Simulation summary

Within r2SCAN+rVV10, amorphous Si58Nb30Zr7Ti5 oxide (remark: a learned potential made the glass) is found to have a density of 3.206 g/cm³, a Young's modulus of 67.474 GPa, a mean coordination of the cations of 4.557, a mean bond length of 1.780 Å and a formation energy of -2.963 eV/atom.
Within r2SCAN+rVV10, glassy Al₂O₃–ZrO₂–TiO₂–HfO₂ (52.7 mol% Al₂O₃, 24.4 mol% ZrO₂, 15.3 mol% TiO₂, 7.6 mol% HfO₂) (remark: a learned potential made the glass) is found to have a Cahill-Pohl minimum thermal conductivity at 300 K of 1.3 W/(m K), a Cahill-Pohl minimum thermal conductivity at high temperature of 1.7 W/(m K), a longitudinal speed of sound of 7.11 km/s and a transverse speed of sound of 3.84 km/s.
Within DFT-HSE06, an interstitial platinum atom (Ptᵢ) in glassy Si₀.₄₂₈₆N₀.₅₇₁₄ (remark: this method missed its lab check in oxides; a learned potential made the glass; often inside a band) is found to have a standard deviation over sites of the vertical level above valence band (charge +1 to +2) of 0.14 eV.
An interstitial carbon atom (Cᵢ) in glassy Hf₁₆.₆₇O₆₆.₆₇Si₁₆.₆₇ (mean over sites) was studied in DFT-HSE06 (remark: this method missed its lab check; a learned potential made the glass; only 1 of 6 sites gave a value), where its vertical level above valence band (charge +2 to +3) equals -0.48 eV and its vertical level below conduction band (charge +2 to +3) equals 6.42 eV.